In experiments on TiGe2 (TiSi2 type, Fddd), the density is 6.69 g/cm³ (X-ray). titanium digermanide (space group No. 180) was studied in PBEsol, where its crystal density equals 6.91 g/cm3, its signed distance to the hull of all other phases (positive above) equals 11 meV atom⁻¹ and its Fermi-level density of states equals 0.45 per eV per atom. NiGe2SiO7 (space group No. 1) was studied in r2SCAN+U, where its crystal density equals 4.95 g/cm3 and its signed distance to the hull of all other phases (positive above) equals 58 meV atom⁻¹. HfTaCP (space group No. 58) was studied in PBEsol, where its crystal density equals 12.05 g/cm3, its signed distance to the hull of all other phases (positive above) equals 1 meV atom⁻¹ and its Fermi-level density of states equals 0.137 per eV per atom. Within r2SCAN+U, Na2TiMoO6 (space group R3) is found to have a crystal density of 4.21 g/cm3 and a signed distance to the hull of all other phases (positive above) of 54 meV atom⁻¹. Within r2SCAN, NaLaSn2(P2S6)2 (space group No. 1) is found to have a crystal density of 3.22 g/cm3, a signed distance to the hull of all other phases (positive above) of 8 meV atom⁻¹ and a crystal binding energy relative to isolated atoms of 3.80 eV atom⁻¹. Within r2SCAN+U+rVV10, CaCuO2 (space group No. 63) is found to have a crystal density of 4.57 g/cm3 and a signed distance to the hull of all other phases (positive above) of 26 meV atom⁻¹. Within r2SCAN+rVV10, ZrSnS (space group No. 129) is found to have a crystal density of 6.53 g/cm3, a signed distance to the hull of all other phases (positive above) of 204 meV atom⁻¹, a crystal binding energy relative to isolated atoms of 5.24 eV atom⁻¹ and a Fermi-level density of states of 0.25 per eV per atom. YMgAl (space group No. 194) was studied in PBEsol, where its crystal density equals 3.40 g/cm3, its signed distance to the hull of all other phases (positive above) equals 46 meV atom⁻¹ and its Fermi-level density of states equals 0.71 per eV per atom. NaBi3 (space group No. 65) was studied in r2SCAN+rVV10, where its crystal density equals 8.44 g/cm3, its signed distance to the hull of all other phases (positive above) equals 45 meV atom⁻¹, its crystal binding energy relative to isolated atoms equals 2.33 eV atom⁻¹ and its Fermi-level density of states equals 0.31 per eV per atom. Within r2SCAN, Mn5Sc2S8 (space group I4/mmm) is found to have a crystal density of 3.74 g/cm3, a signed distance to the hull of all other phases (positive above) of 91 meV atom⁻¹ and a crystal binding energy relative to isolated atoms of 4.58 eV atom⁻¹. TaW3 (space group No. 71) was studied in r2SCAN, where its crystal density equals 18.62 g/cm3, its signed distance to the hull of all other phases (positive above) equals 5 meV atom⁻¹, its crystal binding energy relative to isolated atoms equals 8.06 eV atom⁻¹ and its Fermi-level density of states equals 0.34 per eV per atom. KW2SbO8 (space group No. 2) was studied in r2SCAN, where its crystal density equals 5.91 g/cm3, its signed distance to the hull of all other phases (positive above) equals 35 meV atom⁻¹ and its crystal binding energy relative to isolated atoms equals 5.64 eV atom⁻¹.